DD-RSH-CAM run on luzonite Ga₀.₇₅Al₀.₂₅As (P4̄3m, No. 215), Er replacing Al, chemically ordered alloy finished: dNN(Er–As) at q = 0 = 2.70 Å, Δr(Er) from the lattice site, q = 0 = 0.04 Å